Compound & Symmetry & System & Functional & Result \\
\hline
ScGeNO2 & #74 & - & PBEsol & formation energy -1.77 eV/atom \\
LaZrNi2 & #38 & - & MACE-MPA-0 (machine-learned potential) & lowest optical phonon at the zone centre (negative if imaginary) 85.74 cm⁻¹ \\
Ca2RhAuN & #123 & - & PBEsol & formation energy -0.75 eV/atom \\
Cs2AlCl5 & #123 & - & PBEsol & elastic constant C33 43.69 GPa; elastic constant C44 9.29 GPa; Poisson's ratio (Hill average) 0.235; longitudinal speed of sound in a polycrystal 2.839 km/s; transverse speed of sound in a polycrystal 1.671 km/s; elastic Debye temperature 173.2 K \\
ZnHg3S3Te & Pmn21 & - & Stillinger-Weber (force field) & shear modulus (Hill average) 23.70 GPa; Young's modulus (Hill average) 63.48 GPa; Poisson's ratio (Hill average) 0.339; longitudinal speed of sound in a polycrystal 3.679 km/s; transverse speed of sound in a polycrystal 1.814 km/s; elastic Debye temperature 205.5 K \\
Zr8LiPdAg2 & I4/mmm & +4.5% shear strain between [100] and [001] & r2SCAN & density of states within about 0.4 eV of the Fermi level 0.676 states/eV per atom; energy relative to the unstrained cell 7.693 meV/atom; shear stress 2.670 GPa \\
SiSn & Pnnm & - & r2SCAN & theoretical smallest direct gap 0.426 eV \\
Ba2MgTe2I2 & #139 & - & PBEsol & volume 38.5 Å³/atom \\